formula, space group, case, functional, remark, result
ScAl3, "Pm-3m, No. 221", "Pd diffusion by exchange with a vacancy, Al sublattice, paired with V_Al, rich limits at the elemental references or the onset of spontaneous vacancy formation, other compounds not considered", r2SCAN, this method missed its lab check; diffusion in real samples may be far faster, diffusion activation energy at the equilibrium vacancy concentration under Al-rich conditions 2.91 eV; diffusion activation energy at the equilibrium vacancy concentration under Sc-rich conditions 2.26 eV
gaseous TaI, -, name: tantalum monoiodide, CCSD(T)//ωB97X-D3(BJ), "not checked against measurements; includes a large, rough spin-orbit shift; probably a little low, as the bonds to iodine come out too short", anion VDE 1.99 eV
Hacac adsorbed on Sc/Si-terminated ScSi(010) (axes c < a < b), -, Hacac: acetylacetone (enol), r2SCAN+rVV10//rev-vdW-DF2, the same calculation in rev-vdW-DF2 missed its lab check; the program warned about an electronic state, "adsorption energy ΔE_ads (exothermic negative) -2.92 eV; reaction energy to form it from the gases CH4, H2O and H2 3.10 eV"
one Au atom on unsupported monolayer h-BN with a di-vacancy defect, -, at the highest point of the minimum-energy path through the sheet, r2SCAN+rVV10, -, "out-of-plane distance from the centre plane of the sheet 0.00 Å; Au Bader charge -0.06 e; Hirshfeld spin population of Au, N↑ − N↓ 0.14 Bohr magnetons; net magnetic moment (spin) 1 Bohr magnetons; distance of closest approach between Au and B atoms 2.02 Å; distance of closest approach between Au and N atoms 2.06 Å"
SiCl4 on GaN(10-10) with every top Ga capped by one NH2 and every top N capped by one H, -, molecularly adsorbed at 1.01 per nm², RPBE-D3//r2SCAN+rVV10, "not checked against measurements; at best metastable, as a reacted form is lower in r2SCAN+rVV10", adsorbate binding energy E_b (more negative = stronger binding) -1.07 eV
4H-SiC, P63mc, "W on Si's site, 4H polytype, charge 0, spin 1, on the quasi-cubic site of Si, about C3v symmetry, nucleus: C with 4 Si at 1.88 to 1.89 Å, 4.34 Å from the atom with the most spin, mean of 6 alike", HSE06, -, ¹³C hyperfine tensor eigenvalue with the smallest absolute value 1.73 MHz; principal ¹³C hyperfine coupling constant of intermediate magnitude 1.85 MHz; ¹³C hyperfine principal value A_zz (largest in magnitude) 2.79 MHz; core-polarization contribution to the ¹³C isotropic hyperfine coupling constant -0.13 MHz
interstitial B in a stack of amorphous HfO2 between Ru(0001) electrodes, -, "1.5 Å from the electrode's outer plane at interface 1, 10.5×10¹³ per cm²", LAK, one site in one model; only its sign was checked against measurements, Δφ_bn (positive if EWF rises) -0.16 eV
RuCl adsorbed on Ru/Si-terminated CsCl-type RuSi(110), -, -, rev-vdW-DF2, -, shortest Ru–Si bond length between adsorbate and surface 2.27 Å; shortest Ru(adsorbate)–Ru(surface) bond length 2.56 Å; intra-adsorbate Ru–Cl bond length 2.21 Å